Calculations on Mg2HfSnO6 (P4/mmm) with DFT (PBEsol) yield an enthalpy of formation of -2.2 eV per atom.

Calculations on W2MoReTe8 (Pm) with PBE+D3(BJ) yield an enthalpy of formation of -0.1 eV per atom.

Calculations on ScZrCu2 (Pm) with r2SCAN meta-GGA (remark: doubtful: it includes the strain energy of another functional's geometry) yield an enthalpy of formation of -0.2 eV per atom.

With TPSS, we obtain for Sr3Hf2SnO9 (P4/mmm) an enthalpy of formation of -3.0 eV per atom.

Calculations on BaCo2ZrO6 (P4/mmm) with DFT (PBE) (remark: doubtful: it includes the strain energy of another functional's geometry) yield an enthalpy of formation of -2.0 eV per atom.

Calculations on Ba2TiRuO6 (Fm-3m) with r2SCAN meta-GGA yield an enthalpy of formation of -2.8 eV per atom.

Calculations on KBaI3 (Pnma) with DFT (PBE) yield an enthalpy of formation of -1.8 eV per atom.

Calculations on Na3SbS3 (R3c) with DFT (PBEsol) yield an enthalpy of formation of -0.9 eV per atom.

Calculations on KSrNbTaO6 (F-43m) with revTPSS (remark: doubtful: it includes the strain energy of another functional's geometry) yield an enthalpy of formation of -2.8 eV per atom.

With DFT (PBE), we obtain for NiFe (R-3m) an enthalpy of formation of 0.0 eV per atom.

Calculations on As4O3S3 (C2) with optB88-vdW (remark: doubtful: it includes the strain energy of another functional's geometry) yield an enthalpy of formation of -0.7 eV per atom.

With DFT (PBE), we obtain for V3Co3B (Fd-3m) an enthalpy of formation of -0.2 eV per atom.

With MACE-MPA-0 (machine-learned potential), we obtain for Ca6AgIn (P-6m2) an enthalpy of formation of -0.2 eV per atom.

Calculations on TaWP2Cl2 (P-6m2) with PBE+D3(BJ) yield an enthalpy of formation of -0.1 eV per atom.

With DFT (PBEsol), we obtain for barium aluminum tantalate (P4/mmm) an enthalpy of formation of -3.2 eV per atom.

Calculations on Cs2TlFeF6 (Fm-3m) with DFT-LDA yield an enthalpy of formation of -2.5 eV per atom.